BiLiO₃ [R3̄c] / DFT (PBE) / heat of formation: -1.18 eV atom⁻¹